DFT results

Task: estimate the HISS result for an O vacancy with added NH near the interface of amorphous SiO2 on amorphous InGaZnO4 (0.3 Å into the amorphous SiO2 from interface 1) (remark: one site in one model; the passivant doesn't stay bonded at the defect; includes a wider rearrangement of the stack; the same calculation in HSE06 missed its lab check).
Answer: (+3/+2) charge transition level above the VBM of amorphous InGaZnO4 1.59 eV and (+2/0) charge transition level above the VBM of amorphous InGaZnO4 2.24 eV